Simulation summary

TbCuAs₂ in P4/nmm by DFT-r2SCAN -> theoretical density 8.25 g cm⁻³, energy above the lowest-energy combination of other phases -38 meV atom⁻¹, total DOS at the Fermi energy 0.21 per eV per atom
ZnAlAsSe in R3m by DFT-r2SCAN -> theoretical density 4.49 g cm⁻³, energy above the lowest-energy combination of other phases 0 meV atom⁻¹, cohesive energy (E_coh) 3.35 eV/atom